According to r2SCAN+rVV10, a surface Al atom (bonded to 4 O, and to C of the adsorbate; 1.6 Å below the adsorbate-free surface's top heavy atom) beside adsorbed MgCp2 (with a ligand detached from its metal) on amorphous Al2O3 with 7.2 OH per nm² (coverage 0.90 per nm²) (remark: one small patch, and a learned potential made the glass; the surface is metastable, as it has a lower form; partly dissociated, with a bond stretched by over 18%; a bond of the surface opens) has a shortest bond length Al-O of 1.87 Å, a longest bond length Al-O of 1.96 Å and a bond length Al-C (to the adsorbate) of 2.08 Å.